cubic Laves phase uranium dialuminide / HSE06 (remark: doubtful) / volume per atom 19.4 A^3/atom